Simulation summary

formula; space group; functional; ΔEf [eV per atom]
Ir8 La16 Ni7 O48 Pb1; P-1; r²SCAN+U; -2.5
Bi4 S7 Sn1; P-3m1; HSE06+D3; -0.4
Hf3 Mg1 Pt2; Pmc2_1; r2SCAN meta-GGA; -0.8
Ag1 La2 Ni2; Immm; r²SCAN+rVV10; -0.2
K2ZnCl4; Pnma; r²SCAN+rVV10; -2.0
Ca1 O10 P2 V2; Fdd2; r²SCAN+U; -2.7
Sb1 Sc5 Te5; C2/m; r²SCAN+rVV10; -1.4
layered perovskite Sr2MoO4; I4/mmm; DFT (PBEsol); -2.6
CaMgSi; Pnma; r2SCAN meta-GGA; -0.5
TiGeO3; R-3; r²SCAN+U+rVV10; -2.4
N2 W1 Y1; P-1; r²SCAN+rVV10; -1.1
Al1 N4 P1 Zn2; I-4; HSE06 hybrid DFT; -0.8